We ran DFT (r2SCAN) on Sr-åkermanite (Sr2MgSi2O7) (P-421m) and found that its net moment is 0.0 μB per atom.
We ran r²SCAN+U+rVV10 on Ba2Cu2O5 (No. 33) and found that its net moment is 0.0 μB per atom.